Computed values

| Crystal | Symmetry | Method | Remark | Highest phonon wavenumber at q = 0 (without LO–TO splitting) [cm⁻¹] |
|---|---|---|---|---|
| ordered Ba₀.₅Sr₀.₅PtGa | P-3m1 | GGA-PBEsol | without LO-TO splitting | 195 |